Relaxed structures from a DFT study of these cases:
- a Si dangling bond (backed by two Si and one Ge) with N in place of the Si near the interface of SiO2 on Si0.5Ge0.5(001) strained to Si
- a Si dangling bond (backed by two Si and one Ge) near the interface of SiO2 on Si0.5Ge0.5(001) strained to Si

They can include metastable forms and reference structures, such as a clean host or a free molecule. Learned potentials proposed many of the starting structures, and made any amorphous part.

A periodic cell (Ge44H5NO69Si88, charge -2), relaxed in r2SCAN:
207
Lattice="10.8886 0 0 0 10.8886 0 0.5626 0.159 30.5215" pbc="T T T"
O 2.879 8.163 0.139
O 8.371 2.661 0.259
Si 1.678 7.115 0.606
Si 3.996 9.301 0.594
Si 1.346 1.179 0.713
Si 4.4 4.209 0.661
N 7.47 8.115 0.685
Si 8.814 9.115 0.713
Si 7.266 1.57 0.817
Si 9.331 3.85 0.926
Ge 5.97 8.373 1.689
Si 2.831 5.457 1.896
Si 8.005 5.494 1.916
Ge 10.856 8.208 1.856
Si 2.819 10.796 2.03
Ge 0.14 2.671 2.11
Ge 5.699 2.825 2.074
Si 8.305 10.896 2.171
Ge 4.432 6.83 3.151
Ge 4.201 1.372 3.35
Ge 9.568 6.703 3.294
Si 1.55 4.103 3.377
Si 1.437 9.436 3.367
Si 7.103 4.072 3.511
Si 6.914 9.604 3.51
Ge 9.704 1.298 3.558
Si 2.942 8.117 4.64
Si 2.885 2.763 4.777
Ge 0.111 5.407 4.772
Ge 5.59 5.39 4.778
Si 8.315 8.166 4.753
Si 8.345 2.692 4.908
Ge 0.179 10.755 4.896
Ge 5.516 10.896 4.877
Ge 1.591 6.776 6.131
Ge 1.559 1.351 6.201
Si 4.216 4.077 6.211
Si 9.677 4.058 6.245
Ge 6.98 6.797 6.189
Si 9.623 9.446 6.24
Si 4.134 9.48 6.183
Ge 6.982 1.332 6.279
Ge 0.168 2.719 7.643
Ge 5.604 2.76 7.639
Si 2.865 5.392 7.607
Si 8.309 5.397 7.605
Ge 0.186 8.138 7.591
Ge 5.576 8.187 7.595
Si 2.847 10.829 7.613
Si 8.299 10.794 7.651
Ge 4.197 1.339 8.995
Ge 9.636 1.323 9.043
Si 1.558 4.051 9.037
Si 6.994 4.083 9.048
Ge 4.199 6.787 9.028
Ge 9.671 6.754 9.006
Si 1.513 9.505 9.027
Si 6.949 9.494 9.05
Si 2.9 2.721 10.434
Ge 11.041 5.358 10.434
Si 8.311 8.134 10.391
Si 2.86 8.189 10.433
Ge 5.561 10.867 10.433
Si 8.312 2.734 10.456
Ge 5.602 5.403 10.456
Ge 11.025 10.82 10.461
Ge 1.567 1.334 11.842
Ge 1.546 6.758 11.831
Si 9.598 9.462 11.809
Si 4.174 9.552 11.844
Ge 6.922 1.381 11.863
Si 9.669 4.048 11.871
Si 4.228 4.054 11.858
Ge 7.012 6.787 11.867
Si 2.915 5.395 13.247
Ge 10.965 8.098 13.201
Ge 5.592 8.229 13.193
Si 8.226 10.787 13.172
Ge 11.077 2.71 13.254
Si 8.345 5.39 13.283
Si 2.868 10.867 13.316
Ge 5.567 2.776 13.365
Ge 9.611 1.233 14.501
Si 1.595 4.061 14.649
Ge 4.269 6.838 14.621
Si 1.459 9.427 14.555
Si 7.023 4.127 14.742
Si 6.915 9.524 14.671
Ge 4.175 1.38 14.818
Ge 9.643 6.763 14.754
Si 10.935 10.703 15.863
Si 8.377 2.64 15.967
Si 2.803 8.152 15.973
Ge 11.133 5.373 16.091
Ge 5.819 5.696 16.12
Si 8.264 8.217 16.083
Si 3.026 2.981 16.214
Ge 5.621 10.876 16.18
O 1.079 0.854 16.602
Si 10.082 3.594 17.243
Si 7.321 1.151 17.427
Si 4.236 4.587 17.356
Si 1.832 6.563 17.401
Si 3.982 9.588 17.363
Si 9.437 9.734 17.366
Si 0.808 1.991 17.722
O 2.303 2.64 17.711
Ge 6.943 7.169 17.786
O 3.072 5.617 17.922
O 8.418 10.913 17.928
H 3.07 10.536 18.064
O 5.021 3.955 18.642
H 9.659 3.983 18.602
O 6.822 1.994 18.741
O 1.116 7.185 18.733
O 10.004 8.946 18.699
Si 5.343 8.547 18.898
O 11.235 1.217 19.07
Si 6.332 3.393 19.392
O 7.556 4.467 19.435
O 9.6 6.406 19.497
Si 10.644 7.659 19.456
Si 8.014 6.023 19.673
O 5.949 9.841 19.744
O 4.755 7.532 20.061
Si 10.941 1.244 20.653
O 5.864 3.109 20.899
O 11.05 8.142 20.949
O 9.349 1.192 21.011
O 0.692 2.608 21.209
Si 5.653 10.415 21.234
O 4.656 0.795 21.287
O 7.746 6.312 21.266
O 0.712 10.779 21.271
O 3.275 2.982 21.535
Si 4.568 7.681 21.667
Si 4.731 2.346 21.755
O 1.607 4.981 21.926
Si 10.937 9.44 21.908
O 7.05 10.913 21.852
O 3.043 7.288 22.028
Si 8.605 0.272 22.136
Si 1.803 3.363 22.099
O 4.945 9.211 22.069
O 9.356 9.725 22.151
O 5.526 6.684 22.492
Si 7.019 6.113 22.71
Si 2.335 6.09 22.858
O 6.97 4.557 23.173
O 5.226 2.511 23.287
O 0.781 9.166 23.31
O 8.751 0.992 23.564
O 1.55 2.848 23.604
O 3.476 5.267 23.652
O 7.714 6.967 23.893
O 1.328 6.702 23.952
Si 6.196 3.497 24.14
H 1.94 3.298 24.362
Si 0.659 8.07 24.495
O 10.011 7.755 24.783
Si 8.118 1.227 25.033
O 7.218 2.573 24.975
O 5.303 4.334 25.195
Si 3.91 5.144 25.201
Si 8.577 7.222 25.247
O 7.222 10.813 25.427
O 4.088 6.608 25.84
O 1.368 8.622 25.811
O 2.695 4.294 25.863
O 9.355 1.47 26.036
O 8.714 5.817 26.047
O 7.944 8.378 26.19
O 5.433 8.886 26.222
H 2.777 10.619 26.436
Si 6.889 9.586 26.453
O 0.797 2.677 26.704
Si 4.568 7.704 26.945
Si 2.117 9.437 27.002
Si 10.183 2.248 27.194
Si 2.068 3.564 27.177
O 9.379 3.63 27.512
Si 9.018 5.222 27.538
O 3.253 8.408 27.575
O 3.246 2.65 27.785
O 5.392 4.233 27.937
O 6.938 10.223 27.934
O 5.473 6.904 28.023
O 10.294 6.049 28.119
O 1.037 9.911 28.102
O 1.65 4.683 28.236
O 5.497 1.54 28.265
O 10.362 1.184 28.398
O 7.685 5.458 28.412
Si 4.664 2.898 28.533
Si 6.092 5.533 28.653
Si 6.181 0.269 29.03
Si 0.598 5.548 29.118
Si 10.969 10.738 29.136
O 9.811 9.769 29.692
O 1.476 6.739 29.755
O 5.028 10.278 29.752
O 7.251 0.894 30.047
O 4.451 3.215 30.102
H 2.545 2.136 30.183
O 10.799 4.598 30.198
O 5.752 5.471 30.228
O 0.932 0.295 30.422

A periodic cell (Ge44H5NO69Si88, charge -1, net moment 1 μB), relaxed in r2SCAN:
207
Lattice="10.8886 0 0 0 10.8886 0 0.5626 0.159 30.5215" pbc="T T T"
O 2.923 8.134 0.137
O 8.338 2.759 0.276
Si 4.387 4.153 0.648
Si 1.72 7.088 0.594
Si 4.049 9.253 0.619
Si 1.262 1.164 0.653
Si 7.294 1.577 0.774
Si 9.344 3.957 0.85
Si 8.946 8.873 0.851
N 7.782 7.543 1.134
Si 8.249 5.904 1.811
Ge 5.914 8.149 1.82
Si 2.83 5.42 1.888
Ge 0.122 8.208 1.954
Si 2.847 10.85 1.964
Ge 0.104 2.708 2.086
Ge 5.739 2.835 2.056
Si 8.275 10.799 2.091
Ge 4.31 6.816 3.232
Ge 4.23 1.397 3.331
Si 7.113 4.318 3.318
Si 1.555 4.082 3.377
Ge 9.741 6.766 3.442
Si 1.504 9.55 3.388
Ge 9.654 1.289 3.479
Si 6.902 9.557 3.486
Si 8.335 2.83 4.742
Si 2.924 8.185 4.688
Si 2.907 2.766 4.769
Ge 0.197 5.376 4.845
Ge 5.596 5.437 4.776
Si 8.35 8.206 4.782
Ge 5.532 10.901 4.845
Ge 0.163 10.832 4.88
Ge 1.564 1.387 6.2
Ge 7 1.43 6.171
Si 4.228 4.1 6.195
Si 9.67 4.057 6.227
Ge 1.607 6.827 6.173
Ge 6.995 6.833 6.191
Si 4.164 9.519 6.199
Si 9.639 9.51 6.247
Ge 0.168 2.742 7.641
Ge 5.613 2.78 7.612
Si 2.896 5.43 7.608
Si 8.316 5.413 7.59
Ge 0.175 8.179 7.605
Ge 5.596 8.22 7.604
Si 2.85 10.859 7.609
Si 8.302 10.889 7.601
Ge 4.203 1.371 8.982
Ge 9.644 1.353 9.044
Si 1.564 4.091 9.02
Si 7 4.101 9.033
Ge 4.223 6.817 9.035
Ge 9.665 6.779 8.999
Si 1.523 9.532 9.029
Si 6.968 9.562 9.02
Si 2.903 2.754 10.419
Ge 11.048 5.392 10.425
Si 2.869 8.214 10.432
Si 8.314 8.179 10.37
Ge 5.567 10.9 10.422
Si 8.318 2.762 10.452
Ge 5.618 5.424 10.451
Ge 11.032 10.846 10.459
Ge 1.574 1.366 11.831
Si 4.233 4.079 11.849
Ge 1.552 6.786 11.828
Si 9.606 9.485 11.804
Si 4.183 9.581 11.836
Ge 6.927 1.408 11.858
Si 9.676 4.077 11.861
Ge 7.02 6.824 11.851
Ge 11.08 2.735 13.245
Si 2.919 5.418 13.241
Ge 10.97 8.122 13.199
Ge 5.595 8.252 13.185
Si 8.23 10.809 13.164
Si 8.352 5.422 13.27
Si 2.874 10.895 13.305
Ge 5.569 2.799 13.359
Ge 9.616 1.255 14.493
Si 1.467 9.452 14.547
Si 1.6 4.08 14.642
Ge 4.273 6.86 14.614
Si 7.028 4.154 14.729
Si 6.921 9.542 14.663
Ge 4.178 1.401 14.813
Ge 9.649 6.784 14.751
Si 10.938 10.721 15.856
Si 8.379 2.662 15.958
Si 2.806 8.174 15.966
Ge 11.136 5.388 16.084
Ge 5.819 5.712 16.111
Si 8.265 8.231 16.079
Si 3.022 2.996 16.214
Ge 5.624 10.89 16.171
O 1.078 0.873 16.598
Si 10.084 3.611 17.24
Si 4.236 4.603 17.349
Si 7.321 1.168 17.416
Si 1.832 6.583 17.394
Si 3.989 9.603 17.36
Si 9.439 9.748 17.361
Si 0.804 2.002 17.727
O 2.298 2.655 17.708
Ge 6.946 7.178 17.782
O 3.075 5.638 17.909
O 8.42 10.931 17.913
H 3.077 10.556 18.054
O 5.022 3.972 18.631
H 9.658 4.01 18.594
O 6.814 2.004 18.728
O 1.113 7.199 18.724
O 10.004 8.96 18.692
Si 5.347 8.555 18.897
O 11.226 1.218 19.068
Si 6.328 3.402 19.384
O 7.556 4.47 19.422
O 9.597 6.42 19.495
Si 10.643 7.672 19.453
Si 8.015 6.023 19.67
O 5.957 9.846 19.741
O 4.76 7.537 20.056
Si 10.928 1.251 20.653
O 5.854 3.116 20.889
O 11.053 8.151 20.945
O 9.336 1.2 21.016
O 0.674 2.623 21.192
Si 5.644 10.425 21.227
O 4.64 0.801 21.261
O 7.742 6.292 21.265
O 0.696 10.789 21.284
O 3.261 2.995 21.515
Si 4.713 2.35 21.735
Si 4.569 7.686 21.663
O 1.591 4.989 21.94
Si 10.919 9.444 21.909
O 7.031 10.934 21.858
O 3.044 7.287 22.023
Si 8.592 0.271 22.133
Si 1.788 3.368 22.086
O 4.937 9.22 22.062
O 9.333 9.718 22.128
O 5.529 6.697 22.495
Si 7.011 6.096 22.706
Si 2.337 6.096 22.859
O 6.943 4.543 23.181
O 5.198 2.502 23.273
O 0.738 9.164 23.324
O 8.753 0.961 23.578
O 1.54 2.83 23.585
O 3.482 5.266 23.646
O 7.726 6.935 23.891
O 1.357 6.718 23.974
Si 6.172 3.472 24.136
H 1.962 3.26 24.339
Si 0.651 8.069 24.51
O 10.018 7.706 24.826
Si 8.092 1.19 25.032
O 7.188 2.534 24.968
O 5.28 4.295 25.207
Si 3.883 5.098 25.195
Si 8.573 7.175 25.252
O 7.194 10.767 25.414
O 2.659 4.206 25.805
O 1.345 8.648 25.829
O 4.039 6.54 25.893
O 9.308 1.434 26.066
O 8.695 5.761 26.051
O 7.923 8.326 26.195
O 5.409 8.835 26.255
Si 6.872 9.54 26.44
H 2.718 10.627 26.584
O 0.754 2.617 26.81
Si 4.534 7.653 26.971
Si 2.073 9.402 27.067
Si 2.044 3.534 27.155
Si 10.127 2.172 27.252
Si 9.007 5.175 27.54
O 9.344 3.575 27.567
O 3.222 8.365 27.606
O 3.224 2.633 27.773
O 6.954 10.197 27.92
O 5.406 4.175 27.959
O 10.281 6.022 28.111
O 5.442 6.856 28.057
O 1.7 4.744 28.151
O 0.982 9.803 28.199
O 5.44 1.484 28.28
O 10.254 1.049 28.431
O 7.685 5.448 28.431
Si 4.631 2.858 28.534
Si 6.088 5.488 28.657
Si 6.209 0.251 29.011
Si 0.629 5.543 29.062
Si 10.866 10.613 29.199
O 1.454 6.736 29.773
O 9.76 9.562 29.787
O 5.14 10.213 29.8
O 7.298 0.94 29.973
H 2.386 2.032 30.017
O 4.375 3.185 30.101
O 10.877 4.51 30.104
O 5.784 5.409 30.246
O 0.772 0.235 30.512

A periodic cell (Ge44H5NO69Si88), relaxed in r2SCAN:
207
Lattice="10.8886 0 0 0 10.8886 0 0.5626 0.159 30.5215" pbc="T T T"
O 0.173 0.046 0.007
O 2.935 8.124 0.143
O 8.331 2.766 0.283
Si 1.243 1.146 0.613
Si 4.378 4.141 0.628
Si 1.722 7.077 0.575
Si 4.055 9.258 0.582
Si 7.285 1.576 0.766
Si 9.364 3.951 0.81
Si 8.917 8.852 0.883
N 7.736 7.514 1.215
Si 2.831 5.411 1.873
Si 8.283 5.896 1.883
Ge 0.12 8.191 1.939
Ge 5.926 8.179 1.87
Si 2.845 10.853 1.944
Ge 5.723 2.829 2.045
Ge 0.113 2.706 2.075
Si 8.266 10.804 2.094
Ge 4.324 6.781 3.231
Ge 4.221 1.393 3.327
Si 7.061 4.313 3.343
Si 1.56 4.081 3.372
Si 1.497 9.556 3.366
Ge 9.666 1.285 3.469
Ge 9.771 6.788 3.482
Si 6.924 9.581 3.525
Si 8.353 2.833 4.728
Si 2.933 8.198 4.661
Si 2.907 2.764 4.769
Ge 5.59 5.444 4.816
Si 8.361 8.214 4.812
Ge 5.521 0.025 4.854
Ge 0.216 5.365 4.856
Ge 0.174 10.835 4.877
Ge 1.568 1.389 6.204
Ge 7 1.445 6.16
Si 4.221 4.091 6.21
Si 9.676 4.058 6.23
Ge 1.628 6.829 6.16
Ge 7.002 6.84 6.21
Si 4.162 9.518 6.199
Si 9.656 9.523 6.26
Ge 0.172 2.742 7.646
Ge 5.62 2.782 7.619
Si 2.901 5.436 7.615
Si 8.325 5.414 7.597
Ge 0.2 8.184 7.602
Ge 5.594 8.226 7.611
Si 2.854 10.861 7.612
Si 8.312 10.911 7.598
Ge 4.212 1.369 8.985
Si 1.566 4.096 9.023
Si 7.008 4.104 9.039
Ge 4.228 6.82 9.043
Ge 9.684 6.78 8.994
Si 1.535 9.536 9.036
Si 6.971 9.578 9.012
Ge 9.65 1.36 9.054
Si 2.91 2.758 10.415
Ge 11.055 5.396 10.432
Si 2.877 8.216 10.44
Si 8.325 8.19 10.354
Ge 5.574 10.904 10.428
Si 8.323 2.767 10.46
Ge 5.625 5.426 10.453
Ge 11.04 10.848 10.461
Ge 1.582 1.37 11.83
Si 4.239 4.081 11.849
Ge 1.558 6.789 11.834
Ge 7.031 6.832 11.84
Si 9.611 9.487 11.802
Si 4.193 9.583 11.841
Ge 6.932 1.412 11.864
Si 9.683 4.081 11.867
Ge 11.088 2.737 13.247
Si 2.927 5.419 13.243
Ge 10.973 8.125 13.2
Ge 5.606 8.253 13.184
Si 8.236 10.81 13.163
Si 8.358 5.43 13.269
Si 2.882 10.899 13.305
Ge 5.574 2.803 13.361
Ge 9.623 1.256 14.491
Si 1.474 9.455 14.544
Si 1.608 4.082 14.644
Ge 4.285 6.859 14.614
Si 7.035 4.159 14.728
Si 6.931 9.543 14.664
Ge 4.184 1.403 14.815
Ge 9.655 6.786 14.754
Si 10.945 10.723 15.855
Si 8.387 2.666 15.953
Si 2.815 8.175 15.96
Ge 11.142 5.388 16.083
Ge 5.826 5.713 16.114
Si 8.271 8.232 16.081
Si 3.028 2.996 16.217
Ge 5.63 10.89 16.168
O 1.085 0.881 16.586
Si 10.091 3.611 17.239
Si 7.327 1.17 17.411
Si 4.241 4.604 17.352
Si 1.838 6.586 17.392
Si 3.994 9.606 17.356
Si 9.447 9.75 17.363
Si 0.81 1.999 17.727
O 2.303 2.654 17.708
Ge 6.953 7.177 17.783
O 3.08 5.641 17.903
O 8.426 10.934 17.904
H 3.079 10.561 18.041
O 5.027 3.975 18.633
H 9.658 4.015 18.588
O 6.817 2.005 18.72
O 1.117 7.204 18.717
O 10.009 8.962 18.692
Si 5.349 8.555 18.895
O 11.227 1.204 19.059
Si 6.334 3.401 19.384
O 7.563 4.467 19.416
O 9.603 6.421 19.492
Si 10.649 7.674 19.454
Si 8.023 6.018 19.67
O 5.961 9.845 19.736
O 4.757 7.536 20.048
Si 10.931 1.246 20.646
O 5.862 3.109 20.887
O 11.06 8.151 20.945
O 9.34 1.198 21.011
O 0.68 2.624 21.169
Si 5.647 10.422 21.224
O 4.641 0.796 21.254
O 7.747 6.285 21.263
O 0.7 10.789 21.287
O 3.266 2.996 21.503
Si 4.715 2.345 21.728
Si 4.569 7.683 21.656
O 1.595 4.987 21.932
Si 10.922 9.444 21.91
O 7.034 10.934 21.853
O 3.044 7.289 22.019
Si 8.594 0.269 22.126
Si 1.791 3.365 22.07
O 4.944 9.214 22.058
O 9.334 9.716 22.125
O 5.527 6.686 22.482
Si 7.007 6.087 22.699
Si 2.337 6.095 22.852
O 6.941 4.536 23.181
O 5.195 2.495 23.269
O 0.73 9.161 23.331
O 8.754 0.958 23.574
O 1.54 2.82 23.567
O 3.484 5.27 23.644
O 7.717 6.928 23.887
O 1.357 6.712 23.971
Si 6.169 3.463 24.132
H 1.965 3.251 24.317
Si 0.645 8.059 24.508
O 10.014 7.688 24.831
Si 8.085 1.181 25.023
O 7.182 2.525 24.97
O 5.276 4.285 25.209
Si 3.88 5.089 25.189
Si 8.566 7.16 25.243
O 7.188 10.754 25.402
O 2.654 4.19 25.79
O 1.333 8.63 25.838
O 4.034 6.523 25.911
O 8.681 5.744 26.047
O 9.295 1.417 26.073
O 7.914 8.308 26.193
O 5.4 8.831 26.269
Si 6.87 9.528 26.427
H 2.675 10.624 26.627
O 0.749 2.593 26.828
Si 4.525 7.645 26.977
Si 2.042 3.516 27.136
Si 2.048 9.379 27.082
Si 10.117 2.15 27.255
Si 9.002 5.161 27.53
O 9.343 3.56 27.579
O 3.212 8.354 27.618
O 3.227 2.621 27.76
O 6.972 10.194 27.908
O 5.408 4.176 27.962
O 1.711 4.734 28.133
O 10.28 6.015 28.095
O 5.439 6.857 28.074
O 0.948 9.751 28.227
O 5.452 1.487 28.269
O 10.234 1.019 28.44
O 7.692 5.443 28.442
Si 4.631 2.855 28.515
Si 6.093 5.488 28.655
Si 6.221 0.251 28.984
Si 0.639 5.54 29.026
Si 10.831 10.577 29.206
O 1.458 6.728 29.757
O 9.72 9.527 29.819
O 5.147 10.207 29.771
O 7.297 0.932 29.973
H 2.351 1.995 29.959
O 4.362 3.173 30.088
O 10.887 4.508 30.077
O 5.794 5.4 30.252

A periodic cell (Ge44H5NO69Si88, charge +1, net moment 1 μB), relaxed in r2SCAN:
207
Lattice="10.8886 0 0 0 10.8886 0 0.5626 0.159 30.5215" pbc="T T T"
O 0.163 0.043 0.018
O 2.938 8.127 0.146
O 8.33 2.771 0.284
Si 1.24 1.146 0.601
Si 4.382 4.144 0.612
Si 1.725 7.079 0.562
Si 4.059 9.264 0.569
Si 7.291 1.576 0.756
Si 9.366 3.956 0.801
Si 8.914 8.849 0.873
N 7.734 7.513 1.213
Si 2.837 5.414 1.875
Si 8.282 5.896 1.878
Ge 0.123 8.194 1.94
Ge 5.928 8.183 1.86
Si 2.847 10.857 1.933
Ge 5.721 2.829 2.042
Ge 0.116 2.71 2.065
Si 8.277 10.808 2.099
Ge 4.329 6.784 3.223
Ge 4.221 1.395 3.32
Si 7.057 4.315 3.334
Si 1.562 4.082 3.362
Si 1.502 9.559 3.356
Ge 9.675 1.293 3.464
Ge 9.772 6.791 3.476
Si 6.927 9.583 3.517
Si 8.352 2.839 4.731
Si 2.938 8.2 4.664
Si 2.906 2.766 4.771
Ge 5.594 5.45 4.817
Si 8.36 8.214 4.816
Ge 5.525 0.031 4.852
Ge 0.221 5.37 4.854
Ge 0.178 10.835 4.877
Ge 1.569 1.389 6.202
Ge 7.001 1.447 6.157
Si 4.223 4.096 6.201
Si 9.68 4.064 6.226
Ge 1.631 6.83 6.156
Ge 7.003 6.84 6.211
Si 4.169 9.524 6.194
Si 9.659 9.526 6.254
Ge 5.621 2.787 7.625
Si 2.906 5.438 7.624
Si 8.331 5.417 7.606
Ge 0.203 8.185 7.608
Ge 5.594 8.228 7.619
Si 2.861 10.864 7.619
Si 8.314 10.914 7.606
Ge 0.173 2.745 7.651
Ge 4.214 1.375 8.986
Si 1.569 4.097 9.022
Si 7.01 4.107 9.04
Ge 4.231 6.823 9.046
Ge 9.687 6.785 8.997
Si 1.539 9.538 9.036
Si 6.973 9.579 9.013
Ge 9.652 1.365 9.056
Si 2.911 2.76 10.429
Ge 11.061 5.4 10.443
Si 8.325 8.191 10.367
Ge 5.579 10.908 10.438
Si 8.324 2.769 10.473
Ge 5.629 5.43 10.466
Si 2.878 8.218 10.455
Ge 11.044 10.851 10.471
Ge 1.584 1.371 11.837
Ge 1.562 6.79 11.844
Ge 7.033 6.834 11.85
Si 9.615 9.491 11.808
Si 4.196 9.587 11.846
Ge 6.933 1.416 11.872
Si 4.242 4.085 11.856
Si 9.686 4.085 11.872
Ge 10.974 8.126 13.215
Ge 5.607 8.255 13.201
Si 8.239 10.813 13.176
Ge 11.089 2.738 13.262
Si 2.932 5.422 13.26
Si 8.363 5.433 13.286
Si 2.885 10.902 13.32
Ge 5.577 2.806 13.378
Ge 9.622 1.26 14.502
Ge 4.286 6.862 14.628
Si 1.478 9.457 14.553
Si 1.61 4.083 14.654
Si 7.037 4.164 14.742
Si 6.935 9.546 14.676
Ge 4.187 1.405 14.826
Ge 9.658 6.788 14.768
Si 10.948 10.727 15.868
Si 8.391 2.669 15.971
Si 2.816 8.179 15.975
Ge 11.146 5.388 16.099
Ge 5.831 5.72 16.13
Si 8.274 8.237 16.098
Si 3.032 2.999 16.233
Ge 5.633 10.893 16.181
O 1.088 0.895 16.58
Si 10.096 3.613 17.257
Si 7.33 1.172 17.428
Si 4.246 4.607 17.369
Si 1.841 6.59 17.409
Si 3.996 9.61 17.367
Si 9.454 9.754 17.381
Si 0.815 1.997 17.741
O 2.308 2.655 17.718
Ge 6.959 7.18 17.798
O 3.084 5.645 17.911
O 8.43 10.937 17.912
H 3.077 10.569 18.043
O 5.033 3.976 18.642
H 9.665 4.021 18.604
O 6.818 2.007 18.73
O 1.12 7.209 18.728
O 10.014 8.963 18.703
Si 5.353 8.561 18.909
O 11.23 1.19 19.059
Si 6.338 3.403 19.4
O 7.569 4.469 19.416
O 9.607 6.423 19.496
Si 10.652 7.676 19.472
Si 8.031 6.016 19.684
O 5.963 9.854 19.738
O 4.76 7.539 20.052
Si 10.938 1.245 20.652
O 5.868 3.115 20.901
O 9.347 1.2 21.012
O 11.062 8.153 20.96
O 0.691 2.627 21.155
Si 5.651 10.428 21.232
O 4.645 0.802 21.257
O 7.75 6.282 21.271
O 0.708 10.79 21.294
O 3.272 3.004 21.507
Si 4.718 2.349 21.739
Si 4.571 7.687 21.664
O 1.597 4.992 21.931
Si 10.928 9.448 21.924
O 7.04 10.938 21.854
O 3.045 7.293 22.021
Si 8.6 0.275 22.131
Si 1.794 3.37 22.067
O 4.948 9.218 22.06
O 9.34 9.722 22.135
O 5.529 6.689 22.485
Si 7.007 6.087 22.708
Si 2.339 6.097 22.853
O 6.941 4.537 23.191
O 5.198 2.494 23.279
O 0.737 9.165 23.344
O 8.757 0.971 23.576
O 1.532 2.823 23.561
O 3.488 5.272 23.642
O 7.719 6.932 23.89
O 1.364 6.714 23.977
Si 6.17 3.464 24.142
H 1.956 3.251 24.314
Si 0.65 8.057 24.515
O 10.02 7.684 24.836
Si 8.088 1.185 25.024
O 7.184 2.528 24.983
O 5.274 4.285 25.217
Si 3.881 5.092 25.188
Si 8.57 7.16 25.245
O 7.194 10.754 25.4
O 2.651 4.195 25.789
O 1.334 8.627 25.85
O 4.037 6.524 25.913
O 8.68 5.741 26.048
O 9.297 1.414 26.079
O 7.92 8.307 26.198
O 5.405 8.834 26.268
Si 6.877 9.527 26.421
H 2.674 10.629 26.633
O 0.754 2.59 26.832
Si 4.53 7.649 26.974
Si 2.047 3.514 27.131
Si 2.054 9.379 27.085
Si 10.12 2.149 27.254
Si 9.006 5.16 27.526
O 9.349 3.56 27.586
O 3.22 8.358 27.625
O 3.234 2.62 27.755
O 6.979 10.193 27.906
O 5.415 4.181 27.964
O 1.72 4.726 28.14
O 10.286 6.015 28.091
O 5.446 6.864 28.075
O 0.957 9.748 28.24
O 5.466 1.495 28.272
O 10.238 1.021 28.446
O 7.702 5.445 28.45
Si 4.637 2.86 28.507
Si 6.101 5.495 28.649
Si 6.228 0.251 28.974
Si 0.645 5.54 29.015
Si 10.834 10.577 29.203
O 1.463 6.73 29.753
O 9.719 9.525 29.819
O 5.15 10.213 29.765
H 2.345 1.99 29.943
O 7.303 0.92 29.978
O 4.362 3.175 30.084
O 10.895 4.519 30.081
O 5.8 5.405 30.252
